Simulation summary

Calculations on a Zn atom (bonded to 4 O; 3.58 Å from the defect) at interstitial H (charge -1; as H on metal; nearest metals Zn at 1.8 Å, In at 2.0 Å, Zn at 2.1 Å, Ga at 3.1 Å and Ga at 3.4 Å) in melt-quenched amorphous InGaZnO$_{4}$ (quench rate 3 K/ps) with LAK on r2SCAN geometries (remark: such values missed their lab check; a learned potential made the glass; usually not the lowest form at this charge; includes a lasting rearrangement of the glass) yield an electric quadrupole interaction constant C_Q(⁶⁷Zn) of -22.6 MHz.